Crystal; System; Method; Remark; Standard deviation over sites of the +1/0 transition level above the valence band edge [eV]
glassy TeO2; K in an interstitial position (K(i)); hybrid DFT (HSE06); "this method failed its lab check; a learned potential made the glass; the carrier often lies away from the defect"; 0.10